{"formula": "amorphous InGaZnO4", "case": "O atom (bonded to 2 In and 2 Ga; 3.84 Å from the defect) at interstitial H (charge -1; as a hydroxyl; nearest metals Zn at 2.6 Å, Zn at 2.7 Å, In at 2.7 Å, In at 2.9 Å and Zn at 3.4 Å)", "xc": "LAK on r2SCAN geometries", "remark": "such values missed their lab check; a learned potential made the glass; it may ionize in a larger cell; metals trap two of the electrons, and in HSE06 such forms are almost never as stable as charge +1", "nuclear quadrupole coupling constant C_Q of ¹⁷O [MHz]": 2.63}